Simulation summary

Task: estimate the HISS result for interstitial H near the Al2O3/InP(001) interface, the InP being In-terminated (6.1 Å into the InP from interface 2, the lower cation-terminated (001) face of InP against Al2O3, bonded to 1 P at charge +1, bonded to 1 In at charge -1) (remark: one site in one model; shallow levels aren't counted; its depth differs with its charge).
Answer: stable charge with the Fermi level at the VBM of InP 1 e and stable charge with the Fermi level at the CBM of InP -1 e

Q: What does PBEsol ΔSCF on r2SCAN+rVV10 geometries give for a Hf atom (bonded to H and 4 Cl) of intact adsorbed HfCl4 on β-Si3N4(0001) with 6.0 Si-H and 6.0 NH per nm² (coverage 0.67 per nm²) (remark: its lab check passed, but had no case like this; its calibration, in a metal, may not carry over; less sure, as electrons probably drifted into a level that the hole pulls down; less sure for a transition metal in a compound)?
A: The core-level Hf 4f7/2 binding energy (from the vacuum level of the adsorbate-free surface, calibrated to one measured line) is 22.23 eV.

Q: What does DD-r2SCAN give for B on Ge's site next to S on Ge's site in diamond-cubic Ge (space group Fd-3m) (in its lowest form at each charge)?
A: The lowest principal value of the elastic dipole (positive if it expands the crystal) (charge +1, Fermi level at the valence band top) is -9.9 eV, the middle principal value of the elastic dipole (positive if it expands the crystal) (charge +1, Fermi level at the valence band top) is -9.9 eV and the highest principal value of the elastic dipole (positive if it expands the crystal) (charge +1, Fermi level at the valence band top) is 1.5 eV.

Q: What does DD-r2SCAN give for a C vacancy (V_C) in 3C-CSi (net spin 1 μB at charge +1 and 0 μB at charge 0)?
A: The mass-weighted displacement ΔQ between the charge states (+1/0) is 1.91 amu^½ Å and the largest displacement of an atom between the charge states (+1/0) is 0.16 Å.

Q: What does r2SCAN give for the Ir-O pair (Ir on Cu's site and interstitial O) in Cu (space group Fm-3m) (108-site supercell) (remark: not checked against measurements)?
A: The binding energy (of the most stable configuration found, positive if they attract) is -0.004 eV.

Q: What does optB88-vdW//rev-vdW-DF2 give for N on hfac-precovered Ru(0001) (1.3 hfac nm⁻²) (1.59 nm² cell, hfac: hexafluoroacetylacetonate) (remark: the same calculation in rev-vdW-DF2 missed its lab check on clean surfaces)?
A: The formation energy (against NH3(g) and H2(g)) is -0.43 eV.

Task: estimate the HSE06-D3(BJ)//r2SCAN+rVV10 result for a neutral Se atom on As's site in clean GaAs(111)B-2×2 (1.66 nm² cell) (remark: r2SCAN+rVV10 missed its lab check; includes a rearrangement of the surface; its electronic state is in doubt).
Answer: segregation energy from the fifth atomic layer to the third atomic layer (negative if favourable) -0.19 eV

Q: What does r2SCAN+rVV10 give for wurtzite GaN with 4.17% Sr and 4.17% Ge on the cation sublattice (stress-free, one quasi-random Ga44Sr2Ge2N48 cell) (remark: not checked against measurements)?
A: The electromechanical coupling kt² is 1.6 %.